Simulation summary

RPBE predicts that HfTa3WC5 (Imm2) (remark: doubtful: it includes the strain energy of another functional's geometry) has an energy of mixing from Ta4WC5 and Hf4WC5 in the Immm structure of -10.21 meV/atom.